Formula & System & Functional & Remark & Arrhenius activation energy referenced to the adsorbed state at 250 °C [eV] & Decadic logarithm of the rate coefficient in s⁻¹ for reaction out of the adsorbed state at 250 °C & log10 of the fraction of impinging molecules that react at 250 °C \\
\hline
amorphous HfO2 with 6.7 OH per 100 Å² of surface & reaction [C7H5O2]* + HfCl4 → Cl* + [C7H5O2]HfCl3* at a full inhibitor layer of benzoic acid (bound by PhCOOH + OH* → C7H5O2* + H2O; 5.0 per nm²), lateral cell area 1.19 nm², under 10 Pa of gas & transition-state theory on ωB97M-V//r²SCAN+rVV10 & not checked against measurements; from a constrained structure, not a true saddle; one patch of a glass that a learned potential made; with estimated vibrations & 3.21 & -19.5 & -32.3 \\